DFT results

Task: estimate the r2SCAN+rVV10//rev-vdW-DF2 result for Al(CH3CH(CH2)CH3)2Cl adsorbed on a (10-11)-oriented, aluminum-terminated Ni2Al3 substrate (remark: the same calculation in rev-vdW-DF2 missed its lab check on binding energies).
Answer: harmonic-oscillator adsorption free energy at 10 Pa, 200 °C -0.68 eV, harmonic-oscillator adsorption free energy at 10 Pa, 300 °C -0.39 eV and harmonic-oscillator adsorption free energy at 10 Pa, 400 °C -0.10 eV

Task: estimate the optB88-vdW//rev-vdW-DF2 result for Al(iPr-amd)(CH3)2 adsorbed on Al/Cu-terminated η2-CuAl(001) (axes b < c < a) (iPr-amd: N,N'-diisopropylacetamidinate) (remark: the same calculation in rev-vdW-DF2 missed its lab check on binding energies).
Answer: harmonic-oscillator adsorption free energy at 10 Pa, 200 °C 0.25 eV, harmonic-oscillator adsorption free energy at 10 Pa, 300 °C 0.62 eV and harmonic-oscillator adsorption free energy at 10 Pa, 400 °C 0.98 eV

Task: estimate the optB88-vdW//rev-vdW-DF2 result for RhCp(CO)2 adsorbed on Rh(100) (remark: the same calculation in rev-vdW-DF2 missed its lab check on binding energies; an adsorbate's ring lies on the surface, and has nearly left its metal).
Answer: harmonic-oscillator adsorption free energy at 10 Pa, 200 °C -2.59 eV, harmonic-oscillator adsorption free energy at 10 Pa, 300 °C -2.28 eV and harmonic-oscillator adsorption free energy at 10 Pa, 400 °C -1.98 eV

Task: estimate the RPBE//rev-vdW-DF2 result for the HCHO/Ir(100) adsorption system (remark: the same calculation in rev-vdW-DF2 missed its lab check on binding energies).
Answer: harmonic-oscillator adsorption free energy at 10 Pa, 200 °C 0.65 eV, harmonic-oscillator adsorption free energy at 10 Pa, 300 °C 0.92 eV and harmonic-oscillator adsorption free energy at 10 Pa, 400 °C 1.18 eV

Task: estimate the RPBE//rev-vdW-DF2 result for Al(C2H5)F2 adsorbed on Al-terminated D023-ZrAl3(110) (remark: the same calculation in rev-vdW-DF2 missed its lab check on binding energies).
Answer: harmonic-oscillator adsorption free energy at 10 Pa, 200 °C 0.08 eV, harmonic-oscillator adsorption free energy at 10 Pa, 300 °C 0.36 eV and harmonic-oscillator adsorption free energy at 10 Pa, 400 °C 0.64 eV